Task: estimate the rev-vdW-DF2 result for Hf(CH3O)(MeCp)2(CH3)(NH2) adsorbed on Hf/N-terminated HfN(100) (remark: the program warned about an electronic state; some starts fell apart, so it may be short-lived).
Answer: Hf–H bond length in the adsorbate 2.18 Å, Hf–O bond length in the adsorbate 2.13 Å, C–O bond length in the adsorbate 1.43 Å and Hf–N bond length in the adsorbate 2.20 Å